Calculated properties

With r2SCAN meta-GGA, we obtain for Ba2(O2)F2 (I4/mmm) a magnetization M of 0.00 μB/atom. With r2SCAN meta-GGA, we obtain for ScUO4 (Ibam) a mean atomic volume of 11.8 Å³ per atom. With r2SCAN+U, we obtain for Fe2CrO6 (C2) a mean atomic volume of 16.3 Å³ per atom. Calculations on CuPdF4 (Cc) with r2SCANh yield a magnetization M of 0.00 μB/atom. Calculations on Nb2Co8Ni13B6 (Fm-3m) with GGA-PBEsol yield a magnetization M of 0.18 μB/atom. With r2SCAN meta-GGA, we obtain for RhSi2 (Fm-3m) a density of 5.88 g/cm³, a decomposition energy ΔE_d (compound minus competing phases) of 79 meV per atom, a cohesive energy of the solid of 5.42 eV/atom and a Fermi-level density of states of 0.32 per eV per atom. Calculations on lead iodide (P42/mnm) with HSE06 hybrid DFT yield a computed bandgap of 2.55 eV. Experiment gives PbI2 (P-3m1) a band gap of 2.55 eV. Calculations on Ba3CaTa2O9 (P-3m1) with DD-r2SCANH with spin-orbit coupling yield a computed bandgap of 5.76 eV. Calculations on TiSnSb (Fddd) with GGA-PBE yield a density of 7.22 g/cm³, a decomposition energy ΔE_d (compound minus competing phases) of -7 meV per atom, a cohesive energy of the solid of 4.05 eV/atom and a Fermi-level density of states of 0.58 per eV per atom. Calculations on Na4NiPd3F12 (R3) with r2SCAN+U yield a computed smallest direct band-gap energy E_g,dir of 2.13 eV. With HSE06 hybrid DFT, we obtain for CaSc2ZrO6 (R3) a computed bandgap of 6.22 eV. With HSE06 hybrid DFT, we obtain for Li2CuP (P63/mmc) a density of 3.33 g/cm³ and a decomposition energy ΔE_d (compound minus competing phases) of -87 meV per atom.